{"compound": "rubidium potassium magnesium hydride (RbKMgH4)", "space_group": "I4mm", "system": "(100)-oriented surface, 8.1 Å thick film", "method": "LDA", "theoretical band gap [eV]": 2.72}
{"compound": "RbAu2PSe4", "space_group": "I222", "system": "(010)-oriented surface, 4.0 Å thick film", "method": "GAM", "theoretical band gap [eV]": 1.95}
{"compound": "strontium lanthanum palladium arsenide (SrLaPd2As2)", "space_group": "Imm2", "method": "r2SCAN", "theoretical band gap [eV]": 0.00}
{"compound": "CrTe2I", "space_group": "C2/m", "system": "nanosheet, 2-layer", "method": "LDA", "theoretical band gap [eV]": 0.53}
{"compound": "PbFCl-type NdSF", "method": "HSE06", "theoretical band gap [eV]": 2.09, "experimental value": "optical gap 2.6 eV (tetragonal, PbFCl type, diffuse reflectance)"}
{"compound": "intermetallic ScAu3", "space_group": "Pmmn", "system": "(100)-oriented surface, 4.8 Å thick film", "method": "HSE06", "theoretical band gap [eV]": 0.00}
{"compound": "In6P4SbAs", "space_group": "C222", "method": "PBEsol", "remark": "doubtful: the gap is so narrow that the bands may be crossed or inverted", "theoretical band gap [eV]": 0.04}
{"compound": "intermetallic Ni5Ga4Al", "space_group": "P4/mmm", "system": "(110)-oriented surface, 6.1 Å thick film", "method": "HSEsol", "theoretical band gap [eV]": 0.00}
{"compound": "PbZnTe2", "space_group": "R3m", "system": "sheet, 1 layer", "method": "sX-LDA", "theoretical band gap [eV]": 1.61}
{"compound": "calcium molybdenum oxide (Ca2MoO5)", "space_group": "I4mm", "method": "r2SCAN+rVV10", "theoretical band gap [eV]": 3.59}
{"compound": "rhodium iridium telluride (RhIr2Te6)", "space_group": "C2/m", "system": "(100)-oriented surface, 10.0 Å thick film", "method": "HSE06", "theoretical band gap [eV]": 0.00}
{"compound": "intermetallic PdNi4", "space_group": "C2/m", "system": "(100)-oriented surface, 10.8 Å thick film", "method": "PBEsol+SOC", "theoretical band gap [eV]": 0.00}